Calculated properties

Formula, Space group, Theory, Computed energy gap [eV]
Cs2SnTe3, "P21/c, no. 14", HSE06, 1.49